First-principles data

formula & space group & system & functional & remark & result \\
\hline
Al3Pt2 & P-3m1 & free-standing 0.58 nm diameter [2-1-10] nanowire, 7-atom Al4Pt3 repeat unit, axial transport at 300 K & PBEsol on rescaled r²SCAN geometries & not checked against measurements; functionals differ widely on its moments & ballistic quantum conductance at ΔEF = -0.2 eV 3.00 G₀; ballistic quantum conductance at ΔEF = -0.1 eV 4.14 G₀; ballistic quantum conductance at ΔEF = +0.1 eV 5.36 G₀; ballistic quantum conductance at ΔEF = +0.2 eV 4.12 G₀ \\
one Cu adatom at the A step of Mg(0001), the step with a square microfacet & - & - & RPBE & the adatom is metastable, as it's lower once it enters or rearranges the surface & energy change on moving from the terrace to the foot of the step -0.697 eV \\
amorphous 2:1:2 indium-gallium-zinc oxide & - & O atom (bonded to 2 In, 1 Ga and 1 Zn; 2.52 Å from the defect) at interstitial H (charge -1; as H on metal; nearest metals Ga at 1.7 Å, In at 1.8 Å, Zn at 3.0 Å, In at 3.0 Å and Zn at 3.1 Å) & r²SCAN & such values missed their lab check; a learned potential made the glass; usually not the lowest form at this charge; includes a lasting rearrangement of the glass & nuclear quadrupole coupling constant C_Q of ¹⁷O 1.92 MHz; quadrupolar asymmetry parameter ηQ 0.31 \\
Al(acac)I2 adsorbed on Al/Cu-terminated θ-CuAl2(101) & - & acac: acetylacetonate & r²SCAN+rVV10//rev-vdW-DF2 & the same calculation in rev-vdW-DF2 missed its lab check; some starts fell apart, so it may be short-lived & binding energy to the surface (negative if bound) -1.27 eV; energy of formation from Al(s), CH4(g), H2O(g), HI(g) and H2(g) 0.60 eV \\
pair of neutral Re and Ir atoms in vacuum & - & for the lowest-energy unrestricted determinant found & scalar-relativistic r²SCAN & - & net unpaired electron count at an internuclear distance of 0.45 Å 2; net unpaired electron count at an internuclear distance of 0.5 Å 2; net unpaired electron count at an internuclear distance of 0.6 Å 2; net unpaired electron count at an internuclear distance of 0.7 Å 6; net unpaired electron count at an internuclear distance of 0.8 Å 6; net unpaired electron count at an internuclear distance of 0.9 Å 4 \\
Al3Sc & Pm-3m & Mg on Sc's site at the antiphase boundary on (111), shift vector (1/2)[1-10], taking its bulk site as zero & RPBE on rescaled r²SCAN geometries (VASP) & not checked against measurements; the reference site may not be converged & E_seg (1.2 Å from the fault midplane, coordinated by 11 Al + 1 Sc) -0.429 eV; segregation energy at a site with 12 aluminum neighbours, 3.5 Å from the fault centre -0.157 eV \\
A-type La2O3 & - & vacancy–Al defect pair (v_O–Al_La), charge +1, spin 1/2, on the O site with 6 La at a mean 2.73 Å, about Cs symmetry, nucleus: La with 7 O at 2.32 to 2.73 Å, 7.43 Å from the atom with the most spin, mean of 2 alike & DD-PBE0 on HSE06 geometries & the isotropic part lacks core polarization & A_iso(¹³⁹La) 11.2 MHz; b(¹³⁹La) (A∥ = a_iso + 2b) 0.18 MHz \\
splitting of surface-bound AlH(CH3)2 into adsorbed Al(CH3)2 and one hydrogen adatom on the aluminum-terminated (100) face of RuAl precovered with 22.3 ruthenium atoms per square nanometer & - & slab cell with a surface area of 1.07 nm² & rev-vdW-DF2 & this method missed its lab check on clean surfaces' barriers; a bond is so stretched that an adsorbate may be little more than its pieces; the program warned about an electronic state; an adsorbed state may be short-lived; it may split as it lands; the layer has a lower arrangement that the search missed; the layer is metastable; the top lies below the separated reactants or products & reaction barrier measured from the adsorbed reactant -0.01 eV \\